ZnSiPSb (Cc) | PBEsol | cell volume per atom: 22.4 Å^3/atom
Rb2ZrCl2I4 (C2/m), +0.5% equibiaxial strain in (001) | PET-OMAD-S (machine-learned potential) | cell volume per atom: 37.0 Å^3/atom